Q: What does r2SCAN+rVV10 give for the (110) surface plane of tetragonal CsHf6GaSi9Te2 in P-4m2?
A: The surface energy is 1.55 J/m2.